First-principles data

Q: What does GGA-PBEsol give for NaLiMg₂F₆ in Amm2?
A: The highest phonon frequency at q = 0 for the cell used in the calculation is 492.1 cm⁻¹.

Q: What does GGA-PBEsol give for the point defect Mg_{Cu} in chalcopyrite copper gallium selenide (-1.6% biaxial strain in the (001) plane, 1/8 doping)?
A: The unit cell dimension a is 5.486 angstrom, the unit-cell edge length c is 11.61 angstrom, the average distance from the dopant site to its 4 nearest neighbors is 2.536 angstrom and the relative variation of the volume per atom is 2.174 %.